Calculated properties

crystal & symmetry & case & method & result \\
\hline
Cd1 Cs1 F6 V1 & Imma, No. 74 & - & PBE+U & net magnetization 0.00 Bohr magnetons per atom \\
Al2SeS & - & sheet, +1.5% biaxial strain in its plane & PBE+D3 & electron affinity 3.98 eV \\
8H-ZnS & - & uniaxial strain ε = +3% along [0001] & Stillinger-Weber (force field) & ΔE vs. the undeformed cell 3.491 meV/atom; σ (uniaxial, tension positive) 1.929 GPa \\
Hf1 N2 W1 & P-6m2, No. 187 & - & SevenNet-0 (machine-learned potential) & atomic volume 10.3 Å^3/atom \\
ordered In$_{0.5}$Ga$_{0.5}$S & P-6m2, No. 187 & - & r2SCAN & theoretical direct band gap 1.383 eV \\
ordered In$_{0.5}$Ga$_{0.5}$Se$_{0.75}$Te$_{0.25}$ & Fmm2, No. 42 & - & r2SCAN+D3(BJ) & theoretical energy gap 0.00 eV \\
O5 Sb1 Ta1 & I4mm, No. 107 & under 3 GPa & PBE0@PBE & theoretical direct band gap 4.659 eV \\
As1 B3 N1 P1 & Cm, No. 8 & - & GFN1-xTB (tight binding) & K$_{0}$ 207 GPa \\